r²SCAN predicts that a 4H-SiC(10$\bar{1}$0) slab (P6$_3$mc) (8.0 Å layer with hydrogen surface passivation) has a distance between the film's outermost nuclei other than H of 7.075 Å and a shortest distance between two atoms other than H of 1.872 Å.

PBE predicts that the (001) surface of orthorhombic BaI2 (Pnma) (10.8 Å film) has a mean distance to the nearest neighbour of 3.485 Å, a distance between the film's outermost nuclei of 10.81 Å and a shortest distance between two atoms of 3.484 Å.